First-principles data

At the r²SCAN + SOC level, diindium pentatelluride [I4/m] (remark: The undoped crystal's own electrons and holes change the coefficient by 10 μV/K or more up to 10¹⁸ per cm³ at 900 K, and the second set's often at heavier doping and lower temperature too. Those values hang on the gap, and on giving electrons and holes the same relaxation time. r2SCAN usually makes a gap too narrow. HSE06 gives these bands a gap of 1.45 eV) shows a thermoelectric power of the undoped crystal parallel to the a axis at 600 K of 231 μV/K, a thermoelectric power of the undoped crystal parallel to the a axis at 900 K of 82 μV/K, a thermoelectric power of the undoped crystal parallel to the c axis at 600 K of -1001 μV/K and a thermoelectric power of the undoped crystal parallel to the c axis at 900 K of -714 μV/K.

At the r²SCAN level, SbP2O6F [C2/c] shows a P–O nearest-neighbor distance of 1.47 Å, a Sb–O nearest-neighbor distance of 2.03 Å and a Sb–F nearest-neighbor distance of 2.22 Å.

According to HSE06 + SOC, n-type conduction in MgBeS2 [I-42d] has a Seebeck coefficient at 600 K and a carrier concentration of 1e+18 cm⁻³ of -467 μV/K, a Seebeck coefficient at 600 K and a carrier concentration of 1e+19 cm⁻³ of -272 μV/K and a Seebeck coefficient at 600 K and a carrier concentration of 1e+20 cm⁻³ of -107 μV/K.

According to r²SCAN, NiCu3 [C2/m] has a plasma frequency ωp of 6.3 eV, a root-mean-square Fermi velocity of 0.59 ×10⁶ m/s, a logarithmic moment ωln of the Eliashberg function of 20 meV, an Allen–Dynes root-mean-square phonon frequency ω2 of 23 meV, an Eliashberg function moment 2∫ω α²F(ω) dω of 52 meV² and an energy below which phonons contribute 50% of the EPC constant λ of 22 meV.